Simulation summary

When the reaction Si-O + HBr → Si-Br + H-O of one molecule with one Si-O bond in Si40O40N18C10H14 model of amorphous SiOCN with 11 at.% hydrogen (attack on Si bonded to 2 O and 2 C, cleaving one typical 1.64 Å bond to O that bridges 2 Si at 120°) is calculated with rev-vdW-DF2 on r2SCAN+rVV10 geometries (remark: not checked against measurements; the glass is a bond-switching model), the ΔE(free molecule + empty glass → pre-reaction complex) is 1.01 eV.
When an N atom (in C6H18N3Sn; bonded to 2 C and Sn; one of 3 alike) of the adsorbed product of the step O-H* + Sn(NMe2)4 → O-Sn(NMe2)3* + HNMe2 on OH- and H-passivated Ge(100)-2×1 (one of each per dimer, OH lining one side of the row and H the other) (adsorbate coverage of 0.78 per nm²) is calculated with PBEsol ΔSCF on r2SCAN+rVV10 geometries (remark: not checked against measurements; the product may have lower forms), the N 1s core-level shift relative to N bonded to 2 C and Sn in gas-phase Sn(NMe2)4 is -0.35 eV.
When an O atom (bonded to 4 In; 3.24 Å from the defect) at interstitial H (charge +1; as a hydroxyl; nearest metals In at 2.7 Å, In at 2.7 Å, In at 2.7 Å, In at 3.2 Å and In at 3.8 Å) in In2O3 with an amorphous structure is calculated with HSE06 on r2SCAN geometries (remark: such values missed their lab check; a learned potential made the glass; the structure isn't a minimum in HSE06), the oxygen-17 quadrupolar coupling C_Q is 1.70 MHz.
We ran HSE on the S(O)–Hf(Si) complex in alpha-quartz SiO2 (space group P3221) (charge +3, spin 1/2, about C1 symmetry, nucleus: O with 1 S at 1.58 Å and 1 Si at 1.74 Å, 1.58 Å from the atom with the most spin) and found that its smallest-magnitude principal value of the ¹⁷O hyperfine tensor is 9.70 MHz, its principal component of A(¹⁷O) with the second-largest magnitude is 10.5 MHz, its ¹⁷O HFC principal value A_ii (greatest in magnitude) is -82.7 MHz and its core-polarisation term of the isotropic ¹⁷O HFCC is 25.5 MHz.
When a Hg(Mg) center in MgO (space group Fm-3m) (charge +2, spin 1, about Oh symmetry, nucleus: Mg with 6 O at 2.03 to 2.13 Å, 4.29 Å from the atom with the most spin, mean of 6 alike) is calculated with HSE, the e²qQ/h for ²⁵Mg is 2.10 MHz, the electric field gradient asymmetry parameter is 0.00, the spin density integrated over the atom's Voronoi cell is 0.007 electrons, the integrated p spin density inside the atomic PAW sphere is 0.001 electrons and the N_d↑ − N_d↓ in the atom's PAW sphere is 0.002 electrons.
When a surface O atom (bonded to H and Zr; accepting an H bond from O; 0.4 Å above the adsorbate-free surface's top heavy atom) beside intact adsorbed MeSO3H on hydroxylated monoclinic ZrO2(-111), with 4.5 bridging OH per nm² (coverage 0.75 per nm²) is calculated with r2SCAN on r2SCAN+rVV10 geometries (remark: at best metastable, as a reacted form is lower; a bond of the surface opens), the ground-state QTAIM charge of O is -1.27 e and the q_Bader(O) with the core hole (hole charge included) is -0.79 e.
We ran HSE06 on r2SCAN geometries on an In atom (bonded to 6 O; 3.80 Å from the defect) at an O vacancy holding one H (charge -1; as H on metal; the missing O was bonded to 3 In and 1 Zn; nearest metals Zn at 1.7 Å, In at 1.9 Å, In at 2.7 Å, Zn at 3.1 Å and In at 3.2 Å) in amorphous mixed oxide of indium, gallium and zinc in the atomic proportions 5:1:6 (remark: such values missed their lab check, which had only other elements; a learned potential made the glass; metals trap two of the electrons, and in HSE06 such forms are almost never as stable as charge +1) and found that its ¹¹⁵In C_Q is 219 MHz.
We ran HSE06 on r2SCAN+rVV10 geometries on La-Ta co-doped m-ZrO2 (P21/c), 6.25 cat% La and 6.25 cat% Ta (epitaxial constraint: polar phase (001), biaxial strain -2%, orientation of lowest energy for this phase, 1 SQS, Zr28La2Ta2O64) (remark: not checked against measurements) and found that its offset of the highest occupied level from that of the polar Pca2_1 film, aligned at the anions is -0.05 eV and its conduction band minimum relative to that of the polar Pca21 film (aligned at the anions) is -0.15 eV.
We ran PBE0-D3(BJ)/SMD//B3LYP-D4 with no outer waters on the aqueous conversion of [Cr(C10H12N2O8)]⁻ (distorted octahedral, quartet, ligand bound by 2 amine N and 4 carboxyl O) to [Cr(C10H12N2O8)(H2O)]⁻ (octahedral, quartet, ligand bound by 2 amine N and 3 carboxyl O) (balanced by liquid water; ligand, in any protonation state: ethylenediaminetetraacetate) (remark: not checked against measurements) and found that its standard Gibbs free energy change at 25 °C is 20.8 kJ mol⁻¹.
When the Langmuir–Hinshelwood step cyclo[CCHCHCH(O)CHCH](a) + O(a) → cyclo[CCCHCH(O)CHCH](a) + OH(a) over Ir(100) is calculated with RPBE//rev-vdW-DF2 (remark: the barrier may be too low, as DFT didn't follow the whole path), the transition-state energy relative to the separately adsorbed reactants is 1.38 eV.
We ran r2SCAN+rVV10 on the band of the O-H stretch of weakly hydrogen-bonded OH bonded to Al (one mode per cell) at the reacting site after the step O-H* + HfCl4 → O-HfCl3* + HCl on hydroxylated α-Al2O3(1-102) with terminal and bridging OH densities of 4.1 and 4.1 nm⁻² (1.2 nm² per periodic cell) (remark: the product may have lower forms) and found that its average length of the stretching bonds is 0.959 Å, its Cartesian spring constant between the bonded atoms along the internuclear axis is 50.3 eV/Å² and its d_HB(H···Cl) is 2.49 Å.
When gaseous Ir(O2CH)2 (name: bis(formato)iridium) is calculated with binary-encounter-Bethe (BEB) theory on G0W0 levels//ωB97X-D3(BJ) (remark: not checked against measurements), the total cross section for ionization by electron impact at 70 eV is 16.7 Å², the total cross section for ionization by electron impact at 100 eV is 16.8 Å², the total cross section for ionization by electron impact at 200 eV is 14.1 Å², the total cross section for ionization by electron impact at 500 eV is 8.71 Å² and the total cross section for ionization by electron impact at 1000 eV is 5.39 Å².
When Zn diffusion via vacancies in Al3Ru2 (space group I4/mmm) (on the Ru sublattice, in a pair with one Ru vacancy) is calculated with optB86b-vdW on r2SCAN geometries (remark: the same calculation in r2SCAN missed its lab check; an upper bound), the E_a for diffusion at constant c_v is 2.80 eV.
We ran HSE on a Pd(Bi) center in α-Bi2Te3 (remark: this method missed its lab check) and found that its most positive thermodynamically stable charge state is 1 e.
We ran r2SCAN+rVV10 on a RuAl/Hf0.5Zr0.5O2/RuAl capacitor (polar Pca2_1 (001) film, (110) electrodes, short-circuited) (8 cation planes thick, ordered alloy, CsCl-type RuAl strained to fit the film, abrupt single-domain model, polarization counted from cubic fluorite, with 1 O added for each outermost cation at its top interface, polarized toward the top interface, at the interface that the polarization points toward) (remark: not checked against measurements; the film reconstructed here) and found that its Zr(film)–Ru(electrode) contacts per unit interface area is 6.3 per nm², its closest Zr(film)···Ru(electrode) contact is 2.95 Å, its mean separation of film Zr and electrode Ru atoms in contact across the interface is 3.31 Å, its Hf(film)–Al(electrode) contacts per unit interface area is 5.0 per nm², its closest Hf(film)···Al(electrode) contact is 2.95 Å and its mean separation of film Hf and electrode Al atoms in contact across the interface is 3.06 Å.
When TS3 for H2O-mediated Si-O bond rupture in Si(OSiH3)(OH)2-OSiH3, a cluster representing SiO2, in aqueous solution (6 further explicit waters, in pure water, associative path; at this point: Si-O breaks) is calculated with ωB97M-V/SMD//B3LYP-D4, the Si-O Wiberg bond order (bond to the leaving group) is 0.23, the IAO charge on the central Si atom is 1.90 e and the intrinsic atomic orbital (IAO) charge of the departing oxygen is -0.87 e.
We ran HSE on an adatom of Ni on the S face on free-standing monolayer WSSe (Janus 2H) (remark: such values missed their lab check) and found that its (0/1+) thermodynamic transition level above the valence band edge is 0.90 eV, its (0/1+) thermodynamic transition level below the conduction band edge is 1.33 eV and its CTL (+1/0) w.r.t. vacuum is -4.91 eV.
When a Ga atom (bonded to 5 O; 3.66 Å from the defect) at an O vacancy (charge 0; the missing O was bonded to 3 Ga; nearest metals Ga at 1.5 Å, Ga at 1.6 Å, Ga at 2.1 Å, Ga at 3.6 Å and Ga at 3.7 Å) in Ga-Zn-O in the amorphous phase (Ga:Zn at. ratio 5:1) is calculated with r²SCAN (remark: such values missed their lab check; a learned potential made the glass), the ⁷¹Ga quadrupolar coupling constant C_Q is 12.9 MHz and the quadrupolar asymmetry parameter η_Q is 0.80.
When the recoil ejection of S from the surface of bare zinc-blende ZnS(110) (outward normal impulse on the sulfur atom, bound to the surface via 4 zinc neighbors and recessed 2.05 Å from the highest atom, recoil energy 10.14 eV, one trajectory in a 1.22 nm² cell at 0 K) is calculated with r2SCAN molecular dynamics, the E_⊥(S) at t = 7.01 fs is 9.08 eV, the E_⊥(S) at t = 14.68 fs is 6.86 eV, the E_⊥(S) at t = 23.01 fs is 5.28 eV, the E_⊥(S) at t = 32.09 fs is 3.86 eV, the E_⊥(S) at t = 43.26 fs is 2.64 eV and the E_⊥(S) at t = 56.77 fs is 2.20 eV.
We ran r2SCAN+rVV10 on Pt adatom on free-standing single-layer 1H-MoS2 under 4% biaxial tensile strain, with one S vacancy in the top face and one in the bottom face as close as possible (remark: not checked against measurements; may not be converged; leaving the opening costs more) and found that its through-sheet diffusion barrier from where the atom lands is 0.34 eV.
When an ordered monolayer of the alcohol C18H38O (R-OH → RO* + ½ H2, R = octadecyl) on Pt(111) (clean surface) (3.75 × 10¹⁴ molecules/cm², 1 per cell) is calculated with rev-vdW-DF2 (remark: this kind of calculation missed its lab check; such changes were mostly too negative), the work function change upon coating is -1.12 eV.
We ran HSE06 on r2SCAN geometries on Mo dopant at an Si lattice site, 1/2⟨110⟩{001} Lomer edge dislocation, in Si (space group Fd-3m) (Burgers vector 1/2⟨110⟩, line along ⟨110⟩, glide plane (001), core structure: 5/7 ring, one defect per 15.4 Å of line) (remark: not checked against measurements; the crystal between the cell's cores is strongly sheared) and found that its lowest-formation-energy charge state in the dislocation core, E_F at midgap is 0.00 e, its stable q (bulk site, E_F − E_V = E_g/2) is 0.00 e and its ε(0/-1) − E_VBM in the bulk is 1.12 eV.
We ran HISS + one-dimensional multiphonon theory with HSE06 coupling on the V(O)–S(O) complex in m-HfO2 (O sites: CN = 3 to Hf, d_avg = 2.08 Å, and CN = 3 to Hf, d_avg = 2.08 Å, M = 0 μB (q = +2), 1 μB (q = +1), metastable at q = +1) (remark: it has rearranged away from the named sites; from an extrapolated curve; near or past the s-wave limit, so it only shows fast capture; depends on where the coupling is taken; such values missed their lab check badly, and real capture can be far faster) and found that its electron capture cross section by direct multiphonon emission at room temperature for the defect in charge state +2 is 2.5e-14 cm².
When a Sn(Nb) center in NbB2 (space group P6/mmm) is calculated with r²SCAN, the net Bader charge of tin is 1.31 e, the Sn magnetic moment is 0 μ_B, the relaxation volume is 5.3 Å3, the shortest Sn-B interatomic distance is 2.49 Å and the shortest Sn-Nb interatomic distance is 3.11 Å.
We ran r2SCAN+rVV10 on (001)-oriented tetragonal P4mm PbTiO3 sandwiched between SrO-terminated SrRuO3(001) (bottom) and Pt(001) (top), with the electrodes shorted (17 cation planes, TiO2-terminated, cubic perovskite SrRuO3 and fcc Pt electrodes strained to the film, abrupt single-domain model, P down, planes numbered from the top interface) (remark: not checked against measurements) and found that its out-of-plane polar cation–anion displacement in cation layer 7 is 0.27 Å, its out-of-plane polar cation–anion displacement in cation layer 8 is 0.34 Å, its out-of-plane polar cation–anion displacement in cation layer 9 is 0.27 Å, its out-of-plane polar cation–anion displacement in cation layer 10 is 0.34 Å, its out-of-plane polar cation–anion displacement in cation layer 11 is 0.27 Å and its out-of-plane polar cation–anion displacement in cation layer 12 is 0.34 Å.
When the reaction Ru(acac)2(CO)2* + H* → Ru(acac)(CO)2* + Hacac* on Ru(10-15) (Hacac: acetylacetone (enol), acac: acetylacetonate) is calculated with r2SCAN+rVV10//rev-vdW-DF2 (remark: the same calculation in rev-vdW-DF2 missed its lab check; a lower path, on which other bonds change too, may exist; the barrier may be far too high, as the path may not begin at the reactant's lowest pose; only an estimate, as no saddle converged), the transition-state energy relative to the separately adsorbed reactants is 0.76 eV.
We ran r2SCAN molecular dynamics on one impact of a neutral 50 eV Ar atom on rearranged form of amorphous Si3N4 with F and NH (incident at 75° from the normal, on a line that passes 0.80 Å from H 0.7 Å above the top and 1.53 Å from N at the top, slab at 0 K, depths below the host's highest atom, negative above it) (remark: one trajectory, not a mean; a learned potential made the glass) and found that its projectile kinetic energy at 27.3 fs is 40.24 eV, its projectile kinetic energy at 31.9 fs is 41.02 eV, its projectile kinetic energy at 41.2 fs is 41.25 eV, its projectile kinetic energy at 54.8 fs is 30.56 eV, its projectile kinetic energy at 67.2 fs is 27.92 eV and its projectile kinetic energy at 78.4 fs is 27.99 eV.
We ran RPBE//rev-vdW-DF2 on the reaction MeCpH* → (MeCp)* + H* on Si-terminated ZrSi2(021) (axes c < a < b) (MeCpH: 1-methylcyclopentadiene) and found that its forward barrier E_a,fwd, referenced to the adsorbed reactant is 0.64 eV and its transition-state energy referenced to the vapour-phase reactant is 0.57 eV.
When one NH3 molecule in amorphous Si44O66 (SiOₓ, x = 1.5) (static, min.-energy site, 1 cell, d(center–nearest atom) = 2.2 Å in pristine glass, min. contact d(N···Si) = 1.96 Å) is calculated with r2SCAN+rVV10 (remark: the glass is a bond-switching model), the net charge of the molecule from Bader analysis is 0.06 e, the maximum bond length in the molecule is 1.023 Å, the maximum atomic displacement of the glass is 0.35 Å and the glass strain energy is 1.28 eV.
We ran r2SCAN+rVV10 on AbC/BcA-stacked PtSSe over PtSe2 (Se, Pt and S planes from the bottom up) (bottom-up stacking notation, uppercase anions, strained into a commensurate 1×1 cell) (remark: not checked against measurements) and found that its valence band edge E_v relative to the upper vacuum level (at fractional position 0.24 along the line from Γ to K) is -6.344 eV, its share of the VBM partial charge density in layer 1 from the bottom is 57 %, its share of the VBM partial charge density in layer 2 from the bottom is 43 %, its conduction-band minimum (CBM) located 0.75 of the way from Γ to K, measured from the upper-surface vacuum level is -5.224 eV, its layer 1 contribution to the CBM (layers counted from the bottom) is 68 % and its layer 2 contribution to the CBM (layers counted from the bottom) is 32 %.
When the second intermediate in the aqueous cleavage of the Si-N bond of Si(NH2)2(OH)-NH2 (a cluster model of silicon nitride) by HO2⁻ (keeping its O-O bond) (3 further explicit waters, etchant at 1 mol/L, associative path; at this point: adduct) is calculated with B3LYP-D4/C-PCM, the Si–N distance to the leaving group is 2.045 Å.
When gaseous Cu(nacnac)(NCMe) (name: (acetonitrile)(N,N'-dimethyl-2,4-pentanediiminato)copper) is calculated with ωB97M-V without VV10//ωB97X-D3(BJ), the μ_tot is 3.05 D.